Within PBEsol, ScPdGa in No. 62 is found to have an elastic Debye temperature θ_D of 296.5 K.
Zr4Mo4SiGe3 in Pm was studied in PBEsol, where its elastic Debye temperature θ_D equals 449.3 K.